Simulation summary

According to DFT (LDA), a Ni atom occupying a Cu lattice site in La3Cu4Al4 (#121) (substituted fraction x = 1/12) has an electronic density of states near the Fermi level (within about 0.4 eV) of 0.619 states/eV per atom. At the DFT-PBEsol level, LuScMn2Ru2Si4 (C222) shows an electronic density of states near the Fermi level (within about 0.4 eV) of 0.524 states/eV per atom, a DOS spin polarization near EF of -16.32 %, a VRH shear modulus G of 75.66 GPa, an aggregate Young's modulus Y (VRH) of 196.4 GPa, a highest Γ-point phonon frequency of the simulation cell of 476.6 1/cm and a highest spin moment of any atom of 2.438 μ_B. According to DFT-r2SCAN, ScHf3Al8 (Cm) has an electronic density of states near the Fermi level (within about 0.4 eV) of 0.332 states/eV per atom. According to GAM, a neutral Sr vacancy in SrIr2B2 (#70) (30-atom supercell) has an electronic density of states near the Fermi level (within about 0.4 eV) of 0.214 states/eV per atom. According to DFT-HSE06, Sc4Ru7Ge6 (Im-3m) has an electronic density of states near the Fermi level (within about 0.4 eV) of 0.543 states/eV per atom. According to TASK, an O atom occupying a N lattice site in Co3CdN (#221) (dopant: O, 12.5%) has an electronic density of states near the Fermi level (within about 0.4 eV) of 0.745 states/eV per atom, a DOS spin polarization near EF of -77.10 %, a net magnetic moment of the simulation cell (spin only) of 30.87 μ_B and a highest spin moment of any atom of 1.453 μ_B. At the DFT-r2SCAN level, rock-salt HfN shows an electronic density of states near the Fermi level (within about 0.4 eV) of 0.287 states/eV per atom. At the MGGAC level, Ti3Mo2Al2C3 (#160) shows an electronic density of states near the Fermi level (within about 0.4 eV) of 0.421 states/eV per atom. According to DFT-HSE06, FeCo9 (P-6m2) has an electronic density of states near the Fermi level (within about 0.4 eV) of 0.450 states/eV per atom, a DOS spin polarization near EF of -52.06 % and a highest spin moment of any atom of 3.103 μ_B. According to DFT-PBEsol, Sb substituting for Bi in CaCuBi (P4/nmm) (1 in 8) has an electronic density of states near the Fermi level (within about 0.4 eV) of 0.166 states/eV per atom. According to mBEEF, Mg2Cu3Ge (#166) has an electronic density of states near the Fermi level (within about 0.4 eV) of 0.259 states/eV per atom. According to HISS, In substituting for Pb in La3PbC (R-3m) (1 in 7) has an electronic density of states near the Fermi level (within about 0.4 eV) of 0.381 states/eV per atom. At the DFT (LDA) level, a Ti atom occupying a Ca lattice site in Ca2MgAg4Al3 (#115) (dopant: Ti, 25%) shows an electronic density of states near the Fermi level (within about 0.4 eV) of 0.502 states/eV per atom, a net magnetic moment of the simulation cell (spin only) of 0.000 μ_B and a highest spin moment of any atom of 0.000 μ_B. According to DFT-PBEsol, La6InAu11Ag3Ga9 (#21) has an electronic density of states near the Fermi level (within about 0.4 eV) of 0.559 states/eV per atom. According to TM, Ag2Al (Cm) has an electronic density of states near the Fermi level (within about 0.4 eV) of 0.278 states/eV per atom. At the r2SCAN+rVV10 level, Ru substituting for Fe (next to 8 Fe) in Fe6Si (R-3m) (1 in 24) shows an electronic density of states near the Fermi level (within about 0.4 eV) of 0.589 states/eV per atom, a DOS spin polarization near EF of -35.15 %, a net magnetic moment of the simulation cell (spin only) of 58.4 μ_B and a highest spin moment of any atom of 2.752 μ_B. At the DFT-r2SCAN level, a Zn atom occupying an In lattice site in Hf2Nb2In (#139) (substituted fraction x = 1/5) shows an electronic density of states near the Fermi level (within about 0.4 eV) of 0.851 states/eV per atom. At the TASK level, a neutral Pd vacancy (site 4 of 5) in VCrPd14 (#123) (32-atom supercell) shows an electronic density of states near the Fermi level (within about 0.4 eV) of 1.055 states/eV per atom, a DOS spin polarization near EF of 38.91 % and a highest spin moment of any atom of 3.662 μ_B. According to r2SCAN+D3(BJ)-ATM, neutral antisite Zn on the Ca sublattice in ordered CaMg0.5Zn1.5 (#194) (36-atom supercell) has an electronic density of states near the Fermi level (within about 0.4 eV) of 0.486 states/eV per atom. At the DFT-r2SCAN level, a neutral H interstitial in Sc2PAs (P4/mmm) (32-atom cell) shows an electronic density of states near the Fermi level (within about 0.4 eV) of 0.138 states/eV per atom. According to optB88-vdW, a neutral Ag vacancy in CaLa2Ag6 (#191) (27-atom supercell) has an electronic density of states near the Fermi level (within about 0.4 eV) of 0.694 states/eV per atom. At the DFT-r2SCAN level, Y6BiSb2O6 (#69) (remark: doubtful) shows an electronic density of states near the Fermi level (within about 0.4 eV) of 0.142 states/eV per atom. According to DFT-HSE06, Mg12In3Bi (P4/mmm) (remark: doubtful) has an electronic density of states near the Fermi level (within about 0.4 eV) of 0.331 states/eV per atom. According to DFT-HSE06, a neutral Xe interstitial defect in La8Si5As (#82) (28-atom supercell) has an electronic density of states near the Fermi level (within about 0.4 eV) of 0.582 states/eV per atom.